First-principles data

Experimentally, B (β-rhombohedral, R-3m) has a hole mass of 1.8 m_e. Within GGA-PBEsol, α-B (R-3m) is found to have a hole effective mass mh* harmonically averaged over directions of 0.277 m_0.
Pb2ZrTiO6 (I4/m, no. 87) was studied in GGA-PBE, where its atomic volume equals 13.4 Å3/atom.
Within PET-OMAD-S (machine-learned potential), CaCdAsBr (Pmm2) (remark: without LO-TO splitting) is found to have a highest Γ-point phonon frequency of 248 cm^-1.
Within r2SCAN+rVV10, 2H-WSe2 (P63/mmc) (-2.25% biaxial strain in the (0001) plane) is found to have an elastic strain energy of 16.67 meV/atom and a mean biaxial stress (tension positive) of -5.856 GPa.